DFT results

Compound  Space group  Case  lab value  Functional  Bulk modulus K [GPa]
rock-salt scandium monoantimonide  -  -  bulk modulus = 58 GPa  DFT-PBEsol  72
orthorhombic cadmium(II) selenide (CdSe)  Cmc21, #36  -  CdSe (P63mc): bulk modulus = 53 GPa  DFT-PBEsol  52
tetragonal HfMoSi4  P4/mmm, #123  -  -  MACE-MPA-0 (machine-learned potential)  179
rhombohedral CaTl  R-3m, #166  -  -  DFT-PBEsol  37
trigonal LaCd2Ge2  P-3m1, #164  -  -  DFT-PBEsol  66
beta-cristobalite silicon(IV) oxide  I-42d, #122  -  SiO2 (amorphous, fused silica): bulk modulus = 36.6 GPa  DFT-PBEsol  23
Cd2SSe  P-4m2  -1.6% biaxial strain in the (001) plane  -  DFT-PBEsol  59
defect chalcopyrite cadmium indium telluride  I-4, #82  -  -  PET-OMAD-S (machine-learned potential)  25